amorphous oxide of Ga and Zn in the atomic ratio 5:1, Ga atom (bonded to 4 O; 2.99 Å from the defect) at interstitial H (charge +1; as a hydroxyl; nearest metals Ga at 2.4 Å, Zn at 2.5 Å, Ga at 3.0 Å, Ga at 3.1 Å and Ga at 3.2 Å) / r2SCAN meta-GGA (remark: not checked against measurements; a learned potential made the glass; without the cell's charged background, about 0.2 eV higher per unit of positive charge; with the core hole its sign may differ) / initial-state contribution to the Ga 1s binding energy shift from the average over Ga atoms in the defect-free film: 0.41 eV / initial-state gallium 1s core-electron binding energy minus that of the same atom without the defect: 0.16 eV